KCo2N2 in I4/mcm
functional: DFT-PBEsol
formation energy: -0.1 eV per atom

GeInNi in R3m
functional: DFT-r2SCAN
formation energy: -0.1 eV per atom

Ta3Au2Se in P4/nmm
functional: r2SCAN+rVV10
formation energy: -0.3 eV per atom

Cu2MoTe5 in P-1
functional: r2SCAN+rVV10
formation energy: -0.1 eV per atom

Ti2NiB3 in Pmmm
functional: DFT-r2SCAN
formation energy: -0.9 eV per atom

Hf2Mo2N in Pmmm
functional: DFT-r2SCAN
formation energy: -0.8 eV per atom

Fe3GaO6 in P3
functional: DFT-HSE06
formation energy: -1.8 eV per atom

AgCaCl4Cu in P4122
functional: DFT-r2SCAN
formation energy: -1.5 eV per atom

Cl6PtW in P-1
functional: r2SCAN+rVV10
formation energy: -0.9 eV per atom

YCoTiI7 in P-1
functional: r2SCAN+U+rVV10
formation energy: -1.0 eV per atom

CuNbO4 in P-1
functional: DFT-r2SCAN
formation energy: -1.8 eV per atom

MoSi3 in Pmma
functional: DFT-r2SCAN
formation energy: -0.2 eV per atom

AlSi in P21/m
functional: DFT-r2SCAN
formation energy: 0.1 eV per atom

BiO3Ti in P1
functional: r2SCAN+U+rVV10
formation energy: -2.4 eV per atom

InMoO3 in P21/c
functional: DFT-r2SCAN
formation energy: -1.8 eV per atom

Li7Nb2O9 in P-1
functional: DFT-r2SCAN
formation energy: -2.5 eV per atom

MnOS3Sr2 in P1
functional: DFT-r2SCAN
formation energy: -2.0 eV per atom

AlB3C3 in Pnma
functional: DFT-r2SCAN
formation energy: 0.0 eV per atom

GeO4Ti in P2/c
functional: DFT-r2SCAN
formation energy: -2.4 eV per atom

BiNbO5Sr in P21/c
functional: DFT-r2SCAN
formation energy: -2.6 eV per atom

MnNiO3 in R3c
functional: r2SCAN+U
formation energy: -1.6 eV per atom

Cu3NbO4 in I-42m
functional: DFT-r2SCAN
formation energy: -1.3 eV per atom

BaFe2O4 in R-3m
functional: DFT-r2SCAN
formation energy: -2.0 eV per atom

O7Ta2Zr in P21/c
functional: r2SCAN+rVV10
formation energy: -3.3 eV per atom

AlB2GaO6 in C2/c
functional: DFT-r2SCAN
formation energy: -2.6 eV per atom

HfNbNi2 in Pm
functional: DFT-r2SCAN
formation energy: -0.3 eV per atom

CuPtSe2 in C2/m
functional: r2SCAN+rVV10
formation energy: -0.2 eV per atom

Co2GeO5 in C2, no spin
functional: r2SCAN+U
formation energy: -1.4 eV per atom

Cu3N3Nb2S in P63/mmc
functional: r2SCAN+rVV10
formation energy: -0.5 eV per atom

La2HfO4 in R3m
functional: DFT-r2SCAN
formation energy: -3.4 eV per atom

N4Ti2Zn3 in Cm
functional: DFT-r2SCAN
formation energy: -0.9 eV per atom

VPd5 in C2/m
functional: DFT-r2SCAN
formation energy: -0.2 eV per atom